Computed values

Within transition-state theory on PBEsol, a single Zn adatom on Si(111), with one CH3 on each top Si atom (remark: the same calculation in r2SCAN+rVV10 missed its lab check on barriers; the prefactor is assumed, and may be tenfold off; only a scale, as the barrier is under 3 kT) is found to have a hop frequency per pathway in the easiest direction at 25 °C of 5.5e+12 s⁻¹, a hop frequency per pathway in the easiest direction at 100 °C of 7.1e+12 s⁻¹, a hop frequency per pathway in the easiest direction at 250 °C of 1e+13 s⁻¹ and a hop frequency per pathway in the easiest direction at 400 °C of 1.3e+13 s⁻¹.
Within DFT (PBEsol), the band of the bend of CH bonded to two C (mixed with the motion of the slab's own bonds; the 7th highest in wavenumber of 7 such; one mode per cell) at the reacting site after the step O-H* + SiPh(OMe)3 → O-SiPh(OMe)2* + MeOH on α-cristobalite SiO2(101) surface with 4.9 single silanol groups per nm² (in-plane cell area of 1.6 nm²) (remark: not checked against measurements; the product may have lower forms; less sure, as it couples to atoms that were held; rough, from few k-points) is found to have a total in-plane IR intensity per cell (both components added) of 1.4 km/mol.
The reaction Ru(tmm)(CO)3 → Ru(tmm)(CO)2* + CO (Ru(tmm)(CO)3 = tricarbonyl(trimethylenemethane)ruthenium) at a full inhibitor layer of acetic acid (bound by AcOH + OH* → C2H3O2* + H2O; 6.7 per nm²), less one molecule per cell, on amorphous HfO2 with 6.7 OH per nm² (1.19 nm² cell, gas at 10 Pa) was studied in transition-state theory on optB88-vdW//r2SCAN+rVV10 (remark: not checked against measurements; a surface atom is drawn up, over an unknown barrier; from a constrained structure, not a true saddle; one patch of a glass that a learned potential made; the final products' energy is unknown; with estimated vibrations), where its log10 of the net rate per site in s⁻¹ at 150 °C, ignoring competing reactions equals -47.9, its log10 of the net rate per site in s⁻¹ at 250 °C, ignoring competing reactions equals -38.8 and its log10 of the net rate per site in s⁻¹ at 350 °C, ignoring competing reactions equals -32.7.
a single Cu dopant replacing a host atom 3.0 Å under the Ru(10-10) surface was studied in rev-vdW-DF2 (remark: this method missed its lab check on pure metals), where its Cu_Ru defect formation energy with chemical potentials from solid Cu and solid Ru equals 0.98 eV and its E_seg (vs. equivalent site 4.6 Å deep, negative when this site is preferred) equals 0.13 eV.
Within LAK on r2SCAN geometries, an In atom (neighbours O at 1.99, 2.12 and 2.20 Å; H at 1.81 Å; nearest metal Ga at 3.17 Å; 1.81 Å from the defect) at an O vacancy holding one H (charge +1; as H on metal; the missing O was bonded to 3 In and 1 Zn; nearest metals In at 2.1 Å, In at 2.3 Å, In at 2.4 Å, Zn at 2.4 Å and Zn at 3.0 Å) in am-InGaZnO4 (remark: such values missed their lab check, which had only other elements; a learned potential made the glass) is found to have a C_Q(¹¹⁵In) of -363 MHz and an electric-field-gradient (EFG) asymmetry η of 0.42.
An O atom (neighbours Ga at 1.84 Å (which has 3 O), Ga at 1.87 Å (4 O), Zn at 1.97 Å (4 O); 3.18 Å from the defect) at an O vacancy holding one H (charge 0; as H on metal; the missing O was bonded to 1 Ga and 2 Zn; nearest metals Zn at 1.8 Å, Zn at 2.1 Å, Zn at 2.7 Å, Zn at 2.8 Å and Ga at 2.8 Å) in amorphous Ga-Zn oxide (Ga:Zn = 1:5) was studied in LAK on r2SCAN geometries (remark: not checked against measurements; a learned potential made the glass; the structure isn't a minimum in HSE06; this form is never the stable one in HSE06), where its ¹⁷O Fermi contact term equals -61.6 MHz, its principal ¹⁷O HFCC (smallest in magnitude) equals -45.5 MHz, its intermediate-magnitude principal value of the ¹⁷O hyperfine tensor equals -45.8 MHz and its principal ¹⁷O HFCC (largest in magnitude) equals -93.3 MHz.
Within RPBE on rescaled r2SCAN geometries, a freestanding 0.62 nm (111) film of NiSi2 in Fm-3m, #225 (6-atomic-layer slab, both surfaces Si-terminated, unrelaxed spacing of 0.78 Å to the subsurface Ni layer, ordered H adlayer (8 atoms/nm²) on the top surface, T = 300 K, transport along [1-21]) (remark: not checked against measurements) is found to have a conductance per unit width in the ballistic limit of 4.56 G₀/nm, a ballistic conductance per unit cross-sectional area of 0.559 ×10¹⁵ S/m², a ballistic conductance per unit area relative to bulk of 0.902, a σ/σ_bulk in the constant relaxation time approximation with τ = τ_bulk of 0.729 and a relative contribution of the majority spin channel to the total ballistic conductance of 35 %.
Within rev-vdW-DF2, an adlayer of SiF on Si-terminated CoSi2(111) (1.12 nm² cell) is found to have an eΦ at an adsorbate coverage of 11.7 per nm² of 6.40 eV and a mean net charge per adsorbate from Bader analysis, coverage 11.7 per nm² of 0.06 e.
Within DFT (PBEsol), Cu in Fm-3m, #225 (compressive loading in the [110] direction, uniaxial stress state) (remark: past the first instability in r2SCAN) is found to have a true compressive stress at 20% compression of 140.6 GPa, a true compressive stress at 22% compression of 176.7 GPa, a true compressive stress at 24% compression of 220.7 GPa, a true compressive stress at 26% compression of 272.9 GPa, a true compressive stress at 28% compression of 334.9 GPa and a true compressive stress at 30% compression of 408.4 GPa.
Within rev-vdW-DF2, CH2CHCH2-precovered Mo(110) (2.7 CH2CHCH2 per nm²) with adsorbed NH2NH (in-plane cell area 1.12 nm²) is found to have a net Bader charge of the adsorbate of -0.54 e, a ΔΦ (after minus before adsorption) of -0.47 eV and a highest adsorbate normal-mode frequency (harmonic approximation) of 3329 cm^-1.
a freestanding ZrO2 membrane with (-111) faces and 5 cation layers, derived from the monoclinic P21/c polymorph (2×1 surface cell, no adsorbates) was studied in r2SCAN on r2SCAN+rVV10 geometries (remark: not checked against measurements), where its surface energy (mean of both faces) equals 1.14 J/m^2, its total energy relative to the bulk m-phase (P21/c) equals 315.9 meV per cation and its absolute difference in E_vac between the top and bottom surfaces equals 0.00 eV.
Within RPBE-D3//r2SCAN+rVV10, H2O on non-crystalline Al2O3 with 7.2 F per nm² (molecularly adsorbed at 0.90 per nm²) (remark: not checked against measurements; one small patch, and a learned potential made the glass; the surface is metastable, as it has a lower form; a bond of the surface opens) is found to have an E_slab+ads − E_slab − E_ads,free of -1.21 eV.
O_i defect in amorphous In-Ga-Zn oxide, cation ratio In:Ga:Zn = 3:2:1 (site hosting a peroxide anion at net defect charge 0, cation–O distances 1.86 Å (Ga) and 2.18 Å (In) for one atom, 2.16 Å (Ga) and 2.17 Å (In) for the other, electron chemical potential at the CBM, ½O2 reference state) was studied in HSE06 hybrid DFT (remark: a learned potential made the glass; not checked against measurements, and a related check on crystals missed; one site in one model), where its formation energy in charge state 0 equals 0.59 eV and its formation energy in charge state -2 equals -0.55 eV.
Within RPBE//rev-vdW-DF2, the reaction CH3CH2OH* → CH3CH2O* + H* on Rh(111) (remark: not checked against measurements) is found to have a ΔE of reaction with adsorbates at infinite separation of -0.02 eV.
B on Ga's site next to interstitial N in wurtzite GaN in P63mc (in its lowest form at each charge) was studied in HSE06 hybrid DFT (remark: not checked against measurements), where its CTL (+1/0) referenced to the valence band edge, cell volume changed hydrostatically by -1.5% equals 1.413 eV, its CTL (+1/0) referenced to the valence band edge, cell volume changed hydrostatically by +1.5% equals 1.463 eV, its (+1/0) charge transition level above the VBM at -2% biaxial strain in the (001) plane equals 1.328 eV, its (+1/0) charge transition level above the VBM at +2% biaxial strain in the (001) plane equals 1.366 eV, its (+1/0) charge transition level above the VBM at -1% strain under uniaxial stress along [100], most favorable defect orientation equals 1.369 eV and its (+1/0) charge transition level above the VBM at +1% strain under uniaxial stress along [100], most favorable defect orientation equals 1.405 eV.
the gas-phase reaction between RhCl(CO)2 and atomic H yielding Rh(CO)2 and HCl by abstraction was studied in r2SCAN-D4//ωB97X-D3(BJ) (remark: the same calculation in ωB97M-V missed its lab check on activation energies; the saddle lies below the separated products; part of the path wasn't followed, so the barrier may be higher), where its transition-state enthalpy at 298 K (relative to the separated reactants, doublet path) equals -108.3 kJ/mol.